Sc3Mg2Pd3 in #99 | r²SCAN | bulk modulus: 83 GPa